Compound; Symmetry; Theory; Remark; Energy of mixing from MgCdZn2Se4 and MgCdZn2S4 in the I-42m structure [meV/atom]
Cd1 Mg1 S3 Se1 Zn2; Cm; WC; doubtful: it includes the strain energy of another functional's geometry; 4.076